Computed values

crystal; space group; case; functional; remark; result; expt.
defect chalcopyrite zinc gallium telluride; I-4; -; DD-RSH-CAM with spin-orbit coupling; -; theoretical excess of the least direct gap over the band gap by DD-RSH-CAM 0.24 eV; -
ordered CdGe0.5Si0.5P2; I-4; -; DFT-HSE06; -; theoretical band gap 2.09 eV; -
Hf6In2N; P-3m1; -; DFT-r2SCAN; the magnetic order is undecided; "largest atomic moment 0.07 μB; magnetisation 0.08 T; size of the spin polarisation at Fermi level 30 %; lead of parallel spins over the best other order 2 meV per magnetic atom"; -
BiSc6Se5; C2/m; (131) surface; DFT-r2SCAN; -; work function 3.06 eV; -
Na3In2Sn; I4_1/amd; -; DFT-r2SCAN; -; magnetic moment 0.00 μB/atom; -
SrCa2UN4; Fmm2; -; DFT-r2SCAN; -; volume 15.7 Å³/atom; -
Ba2ZnSe3; Pnma; -; DFT-HSE06; -; theoretical least direct gap 2.65 eV; -
AgRhS2; R-3m; -; r2SCAN+rVV10; -; "shear modulus 24 GPa; Young's modulus 66 GPa"; -
Ag2GaCrO4; P2/m; -; r2SCAN+U; -; "free path beyond which half of the heat is carried at 300 K by the Boltzmann equation in r2SCAN+U 68.5 nm; share of the heat-carrying phonons' scattering that is by four-phonon collisions at 300 K by the Boltzmann equation in r2SCAN+U 16.0 %"; -
SrAl2SiO3N2; P2_12_12_1; -; DFT-r2SCAN; -; magnetic moment 0.00 μB/atom; -
SrSn3Se4; R3m; -; HSEsol; -; static dielectric constant 47.2; -
RhSbAs; P2_1/c; bands: r2scan, direction: fastest, kelvin: 300, field: 100, length: 50; Monte Carlo on r2SCAN's valleys; -; electron mobility along the field by Monte Carlo 450 cm²/(V s); -
orthorhombic samarium aluminate; -; -; DFT-HSE06; 4f levels left out; theoretical band gap 6.19 eV; -
V2Mn3Ga; Cmmm; (100) surface; DFT-r2SCAN; -; surface energy 1.96 J/m2; -
NiMnSc2O6; P2_1/c; (11-3) surface; DFT-r2SCAN; -; surface energy 1.54 J/m2; -
W2MnB2; P4/mbm; -; Meep, on r2SCAN; -; "wire-grid extinction ratio at 248 nm 35.2 dB; wire-grid transmittance at 248 nm 45 %"; -
Na13Cd2; P-1; -; r2SCAN+rVV10, for the best-conducting or the mean polarisation; -; energy of the lowest plasmon for the best-conducting or the mean polarisation 6.71 eV; -
La2NiZrO6; P2_1/c; -; r2SCAN+U; -; "density 6.60 g/cm³; energy above competing phases 14 meV/atom"; -
211 MAX phase Hf2AlC; -; (0001) surface; DFT-r2SCAN; -; surface energy 2.07 J/m2; -
Ag5Au4Zn2; P2/m; -; r2SCAN, intrinsic part, bands filled at 300 K; -; "spin Hall conductivity in r2SCAN with the spin along its own flow 206 ħ/e S/cm; spin Hall conductivity in r2SCAN 335 ħ/e S/cm"; -
V4WCr; Cmmm; -; DFT-r2SCAN; -; theoretical band gap 0.00 eV; -
ScVO3; Ibca; temperature: 300; Boltzmann equation in r2SCAN+U; -; "mean width of the phonons, as a share of their frequency, at 300 K by the Boltzmann equation in r2SCAN+U 0.97 %; share of the lattice thermal conductivity that is tunnelling between modes at 300 K by the Boltzmann equation in r2SCAN+U 5.50 %"; -
β-nickel(II) pyrophosphate; -; -; r2SCAN+U; -; "density 4.18 g/cm³; energy above competing phases 10 meV/atom"; density 4.1698 g/cm³ (β, single crystal, 853 K, X-ray density, high-temperature Weissenberg X-ray)
Dy3Pd2In3; P-62m; -; r2SCAN+rVV10; -; "shear modulus 37 GPa; Young's modulus 97 GPa"; -